DFT results

Crystal	Space group	System	Method	Shear modulus (Hill average) [GPa]	Young's modulus (Hill average) [GPa]	Elastic constant C11 [GPa]	Elastic constant C12 [GPa]	Elastic constant C13 [GPa]
RbBrF$_{2}$	R-3m	lattice fixed to that of CsBrF$_{2}$	vdW-DF-cx	2.11	5.79	12.88	3.64	5.23